Calculated properties

Compound	Space group	System	Method	Calculated E_gap [eV]
RbMgSb (rubidium magnesium antimonide)	P4/nmm	(100) facet, 7.3 Å thick film	HSEsol+SOC	1.09
Mn2ReCdGe2 (manganese rhenium cadmium germanide)	Cccm	-	optB86b-vdW	0.00